DFT results

Q: What does HSE06 give for IrN2 [No. 14] (-1.2% uniaxial strain along [010])?
A: The longest distance from Ir to its first shell of neighbours is 2.082 Å and the mean transverse strain is 0.155 %.